Computed values

Hf3Ta3BC5 [P1], carbon-site nitrogen (N_C) (site 1 of 5), on 1 of 15 sublattice sites | r2SCAN meta-GGA | density of states N(E) averaged over approximately E_F ± 0.4 eV 0.247 states/eV per atom
Co3NiFe4 [Im-3m] | DFT (PBE) | density of states N(E) averaged over approximately E_F ± 0.4 eV 0.917 states/eV per atom | spin polarization near the Fermi level -65.72 % | max. atomic spin moment m_s 2.800 μ_B
Li4MgHg3 [Im-3m] | DFT (PBE) | density of states N(E) averaged over approximately E_F ± 0.4 eV 0.349 states/eV per atom | shear modulus (VRH average) 16.36 GPa | aggregate Young's modulus Y (VRH) 41.72 GPa | highest Γ-point phonon frequency of the simulation cell 361.2 cm⁻¹ | formation energy referenced to the Pm-3m phases of LiHg and LiMg -12.08 meV atom⁻¹ | polycrystalline Poisson's ratio ν (Hill average) 0.275
Ti2IrPtSi4 [Pm], under +1.5% of biaxial strain in the (100) plane (on the ordered crystal's own axes) | LAK | density of states N(E) averaged over approximately E_F ± 0.4 eV 0.440 states/eV per atom
Ge5C3 [Cm], carbon-site arsenic (As_C) (site 2 of 3), x_As = 16.7% | DFT (PBE) | density of states N(E) averaged over approximately E_F ± 0.4 eV 0.195 states/eV per atom
Ga3AlN2P2 [P3m1], Ge substituting for N (next to 1 Al and 3 Ga), 1 in 8 | PBE+D3(BJ) | density of states N(E) averaged over approximately E_F ± 0.4 eV 0.144 states/eV per atom
LuThAl6 [P-6m2], neutral boron interstitial (B_i), supercell size: 24 atoms | r2SCAN+SOC | density of states N(E) averaged over approximately E_F ± 0.4 eV 0.360 states/eV per atom
Ti8N5 [P-4m2], neutral carbon interstitial (C_i), supercell size: 26 atoms | r2SCAN meta-GGA | density of states N(E) averaged over approximately E_F ± 0.4 eV 0.536 states/eV per atom
MoN [P6_3/mmc] | DFT (PBE) | density of states N(E) averaged over approximately E_F ± 0.4 eV 0.447 states/eV per atom
Ge2InSbTe5 [P3m1], tellurium-site bismuth (Bi_Te) (site 2 of 5), x_Bi = 20% | DFT (PBE) | density of states N(E) averaged over approximately E_F ± 0.4 eV 0.393 states/eV per atom
rock salt HfC | DFT-LDA | density of states N(E) averaged over approximately E_F ± 0.4 eV 0.145 states/eV per atom
MgAl2 [Cmmm], neutral boron interstitial (B_i), supercell size: 36 atoms | DFT (PBEsol) | density of states N(E) averaged over approximately E_F ± 0.4 eV 0.385 states/eV per atom
Ga4AlBi5 [Cm], Si substituting for Ga (site 1 of 2), 1 in 12 | r2SCAN meta-GGA | density of states N(E) averaged over approximately E_F ± 0.4 eV 0.115 states/eV per atom
CuCo2BiO4 [P-1], copper-site manganese (Mn_Cu), on 1 of 4 sublattice sites | DFT (PBE) | density of states N(E) averaged over approximately E_F ± 0.4 eV 0.291 states/eV per atom | spin polarization near the Fermi level 8.69 % | net spin magnetization integrated over the cell 3.469 μ_B | max. atomic spin moment m_s 3.844 μ_B
ScGe2InTe5 [P3m1] | rev-vdW-DF2 (remark: doubtful: the average over energy may be far from the value at the Fermi level itself, and can even change the other way) | density of states N(E) averaged over approximately E_F ± 0.4 eV 0.364 states/eV per atom
TiNb2MoN4 [P-6m2], molybdenum-site antimony (Sb_Mo), on 1 of 4 sublattice sites | DFT (PBE) | density of states N(E) averaged over approximately E_F ± 0.4 eV 0.509 states/eV per atom
Rb [Im-3m] | PBE+D3(BJ) | density of states N(E) averaged over approximately E_F ± 0.4 eV 0.910 states/eV per atom
TaNbC2 [P4/mmm], tantalum-site titanium (Ti_Ta), x_Ti = 25% | BLYP | density of states N(E) averaged over approximately E_F ± 0.4 eV 0.354 states/eV per atom
G-phase Hf6Ni16Ge7, germanium-site indium (In_Ge) (site 2 of 2), on 1 of 7 sublattice sites | DFT (PBEsol) | density of states N(E) averaged over approximately E_F ± 0.4 eV 0.619 states/eV per atom
RhO2 [P4_2/mnm], oxygen-site fluorine (F_O), on 1 of 16 sublattice sites | r2SCAN meta-GGA | density of states N(E) averaged over approximately E_F ± 0.4 eV 0.544 states/eV per atom
Ti2CuAl [Pmmm] | DFT (PBE) | density of states N(E) averaged over approximately E_F ± 0.4 eV 0.945 states/eV per atom
TaC [Immm] | DFT (PBE) | density of states N(E) averaged over approximately E_F ± 0.4 eV 0.311 states/eV per atom
RbWN2F [P4/mmm], neutral rubidium-site vacancy (V_Rb), supercell size: 30 atoms | DFT (PBE) (remark: doubtful: the average over energy may be far from the value at the Fermi level itself, and can even change the other way) | density of states N(E) averaged over approximately E_F ± 0.4 eV 0.365 states/eV per atom
nickeline (NiAs) [P6_3/mmc], (11-20) facet, slab thickness = 5.4 Å | DFT (PBE) | density of states N(E) averaged over approximately E_F ± 0.4 eV 0.643 states/eV per atom
CsCu4As3 [P4/mmm], arsenic-site silicon (Si_As) (8-fold site), on 1 of 12 sublattice sites | DFT-LDA | density of states N(E) averaged over approximately E_F ± 0.4 eV 0.476 states/eV per atom
HfZr2CN2 [P3m1], nitrogen-site sulfur (S_N) (next to 3 Hf and 3 Zr), x_S = 25% | DFT (PBEsol) | density of states N(E) averaged over approximately E_F ± 0.4 eV 0.340 states/eV per atom
W2NbCrN4 [P3m1] | r2SCAN meta-GGA | density of states N(E) averaged over approximately E_F ± 0.4 eV 0.467 states/eV per atom
Sn2SiGe3 [P3m1] | DFT (PBEsol) | density of states N(E) averaged over approximately E_F ± 0.4 eV 0.092 states/eV per atom
SiMoN2 [P3m1], neutral molybdenum self-interstitial (Mo_i), supercell size: 36 atoms | DFT (PBE) | density of states N(E) averaged over approximately E_F ± 0.4 eV 0.222 states/eV per atom
HfTa2NbN4 [P-6m2] | AM05 | density of states N(E) averaged over approximately E_F ± 0.4 eV 0.230 states/eV per atom
Co2NiSi6 [P-3m1] | vdW-DF-cx | density of states N(E) averaged over approximately E_F ± 0.4 eV 0.242 states/eV per atom
AgCu [P4/nmm] | AM05 | density of states N(E) averaged over approximately E_F ± 0.4 eV 0.287 states/eV per atom